First-principles data

SiC [F-43m], S on C's site at the Si core of the 30° Shockley partial, Burgers vector 1/6⟨112⟩, line along ⟨110⟩, glide plane (111), core structure: glide set, with its core atoms paired along the line, one defect per 12.3 Å of line | DFT (r2SCAN) (remark: not checked against measurements) | (+2/+1) transition level above the bulk valence band maximum for the defect at the dislocation core 1.65 eV
GaN [P6₃mc, hexagonal], lithium on the gallium sublattice at a threading edge dislocation with b = 1/3⟨11-20⟩, Burgers vector 1/3⟨11-20⟩, line along [0001], glide plane (1-100), core structure: 5/7 ring, one defect per 10.4 Å of line | DFT (r2SCAN) (remark: not checked against measurements) | bulk defect level (0/-1) above Ev 0.25 eV | bulk defect level (-1/-2) above Ev 0.73 eV
Si [Fd-3m], Cr on Si's site at the 30° Shockley partial, Burgers vector 1/6⟨112⟩, line along ⟨110⟩, glide plane (111), core structure: glide set, with its core atoms paired along the line, one defect per 15.4 Å of line | DFT (r2SCAN) (remark: not checked against measurements) | (0/-1) transition level above the bulk valence band maximum for the defect at the dislocation core 0.34 eV | bulk defect level (0/-1) above Ev 0.77 eV
ZnTe [F4̄3m, cubic], Na interstitial at the Te-core 30° Shockley partial dislocation, dislocation with b = 1/6⟨112⟩ and u = ⟨110⟩ on the (111) slip plane, lowest-energy core found, one defect per 17.3 Å of dislocation | DFT (r2SCAN) (remark: not checked against measurements; includes the potential of a charged line, which depends on the cell) | (+2/+1) transition level above the bulk valence band maximum for the defect at the dislocation core 0.50 eV
ZnO [P63mc], Na on Zn's site at the threading mixed (a+c) dislocation, Burgers vector 1/3⟨11-23⟩, line along [0001], glide plane (1-100), lowest core structure found, one defect per 10.4 Å of line | DFT (r2SCAN) (remark: not checked against measurements) | (0/-1) transition level above the bulk valence band maximum for the defect at the dislocation core 0.30 eV
AlN [P6₃mc, hexagonal], hydrogen on the nitrogen sublattice at a threading edge dislocation with b = 1/3⟨11-20⟩, Burgers vector 1/3⟨11-20⟩, line along [0001], glide plane (1-100), core structure: 4 ring, one defect per 10.0 Å of line | DFT (r2SCAN) (remark: not checked against measurements) | (+2/0) transition level above the bulk valence band maximum for the defect at the dislocation core 2.24 eV | (0/-1) transition level above the bulk valence band maximum for the defect at the dislocation core 2.44 eV | bulk defect level (+2/0) above Ev 2.60 eV | bulk defect level (0/-1) above Ev 4.14 eV | bulk defect level (-1/-2) above Ev 4.74 eV
InP [F4̄3m, cubic], substitutional Ge on the P site at the In-core 30° Shockley partial, Burgers vector 1/6⟨112⟩, line along ⟨110⟩, glide plane (111), core structure: glide set, with its core atoms paired along the line, one defect per 16.7 Å of line | DFT (r2SCAN) (remark: not checked against measurements) | bulk defect level (0/-1) above Ev 0.12 eV
CdTe [F4̄3m, cubic], Na on Cd's site at the Cd core of the Frank partial of interstitial type, 1/3⟨111⟩ partial dislocation, line along ⟨110⟩, fault in the (111) plane, core configuration of lowest energy found, periodic images of the defect 18.5 Å apart along the line | HSE06 on r2SCAN geometries (remark: not checked against measurements; includes the potential of a charged line, which depends on the cell) | (+1/-1) transition level above the bulk valence band maximum for the defect at the dislocation core 1.22 eV
Ge [Fd3̄m, cubic], Ge-site Ag at a perfect (undissociated) screw dislocation, Burgers vector 1/2⟨110⟩, line along ⟨110⟩, core structure: glide set, reconstructed with a double period, one defect per 16.1 Å of line | DFT (r2SCAN) (remark: not checked against measurements) | (0/-1) transition level above the bulk valence band maximum for the defect at the dislocation core 0.12 eV | bulk defect level (+1/0) above Ev 0.04 eV | bulk defect level (0/-1) above Ev 0.13 eV
GaSb [F-43m], interstitial Zn at the Sb core of the 90° Shockley partial, Burgers vector 1/6⟨112⟩, line along ⟨110⟩, glide plane (111), core structure: glide set, with the double-period reconstruction, one defect per 17.3 Å of line | HSE06 on r2SCAN geometries (remark: not checked against measurements; includes the potential of a charged line, which depends on the cell; an electronic state is unsure) | (0/-2) transition level above the bulk valence band maximum for the defect at the dislocation core 0.18 eV